Computed values

We ran HSE12s on the (010) surface of RaS2 [C2/c] (4.8 Å film) and found that its calculated band gap is 2.96 eV.
When MgYAu₂ (110) [P4/mmm] (4.8 Å thick film) is calculated with HSE12s, the calculated band gap is 0.00 eV.